At the DFT (PBEsol) level, the (10-10) surface of Au5Al (P-62m) (17.2 Å film) shows a theoretical E_gap of 0.00 eV. According to mBJ, NaLiMgTe2 (No. 8) has a theoretical E_gap of 2.96 eV. According to HSE06 hybrid DFT, NbMo4 (010) (No. 69) (film thickness 9.0 Å) has a theoretical E_gap of 0.00 eV. According to HSE12s, TaNb10 (110) (No. 12) (film thickness 9.6 Å) has a theoretical E_gap of 0.00 eV. At the DFT (PBEsol) level, the (110) surface of Hf5Ru4In (P4/mmm) (9.0 Å film) shows a theoretical E_gap of 0.00 eV. At the LAK level, Ta6PdRhPt4 (No. 139) shows a theoretical E_gap of 0.00 eV. According to DFT (PBEsol), Y3Ru2Ni (No. 123) has a theoretical E_gap of 0.00 eV. At the r2SCAN meta-GGA level, δ-Pd2Al3 (P-3m1) shows a theoretical E_gap of 0.00 eV. At the HSEsol level, CaZn3Al (No. 107) shows a theoretical E_gap of 0.00 eV. At the HSE06 hybrid DFT level, SrPt4Ga2 (001) (No. 136) (film thickness 6.0 Å) shows a theoretical E_gap of 0.00 eV. At the rev-vdW-DF2 level, a two-dimensional (2D) nanosheet of HfNAt (No. 59) (number of layers: 2) shows a theoretical E_gap of 1.11 eV. According to HSE06 hybrid DFT, RbAgH2Br4 (No. 23) has a theoretical E_gap of 4.25 eV.